Simulation summary

- bare TiN(100), I atom (bonded to Ti of the surface) of reacted SiI4 (split into I3Si (on Ti) and I (on Ti)), coverage 0.86 per nm²: PBEsol ΔSCF on r2SCAN+rVV10 geometries (remark: its lab check passed, but had no case like this; other products may be lower) I 3d5/2 binding energy (referenced to the Fermi level, calibrated to one measured line) 618.92 eV
- adsorbate-free Pd(111), I atom (bonded to 3 Pd of the surface; one of 2 alike) of reacted SiH2I2 (split into SiH (on Pd), H (on Pd) and 2 × I (on Pd)), surface concentration Γ = 0.95 nm⁻²: r2SCAN ΔSCF on r2SCAN+rVV10 geometries (remark: its lab check passed, but had no case like this; other products may be lower) I 3d5/2 binding energy (referenced to the Fermi level, calibrated to one measured line) 619.23 eV
- bare, unpassivated (-111) surface of the monoclinic polymorph of HfO2, I atom (bonded to Hf, and to Hf of the surface; I-Hf 2.95 Å, I-surface Hf 3.03 Å) of intact adsorbed HfI4, surface concentration Γ = 0.76 nm⁻²: PBEsol ΔSCF on r2SCAN+rVV10 geometries (remark: its lab check passed, but had no case like this) E_B(I 3d5/2) (adsorbate-free surface E_vac = 0, calibrated to one experimental line) 624.58 eV
- pristine In0.5Ga0.5As(110), I atom (bonded to In of the surface) of reacted SiH2I2 (split into H2ISi (on As) and I (on In)), surface concentration Γ = 0.69 nm⁻²: HSE06 ΔSCF on r2SCAN+rVV10 geometries (remark: its lab check passed, but had no case like this; the alloy is an ordered stand-in; other products may be lower) E_B(I 3d5/2) (adsorbate-free surface E_vac = 0, calibrated to one experimental line) 623.73 eV
- bare, unpassivated (-111) surface of the monoclinic polymorph of ZrO2, I atom (bonded to Zr of the surface) of intact adsorbed SiH2I2, surface concentration Γ = 0.75 nm⁻²: PBEsol ΔSCF on r2SCAN+rVV10 geometries (remark: its lab check passed, but had no case like this; partly dissociated, with a bond stretched by over 18%; at best metastable, as a reacted form is lower) E_B(I 3d5/2) (adsorbate-free surface E_vac = 0, calibrated to one experimental line) 624.26 eV
- bare Ru(0001), I atom (bonded to Ti, and to 3 Ru of the surface; one of 2 alike) of intact adsorbed TiI4, coverage 0.99 per nm²: RPBE ΔSCF on r2SCAN+rVV10 geometries (remark: its lab check passed, but had no case like this; partly dissociated, with a bond stretched by over 18%; at best metastable, as a reacted form is lower) I 3d5/2 binding energy (referenced to the Fermi level, calibrated to one measured line) 620.15 eV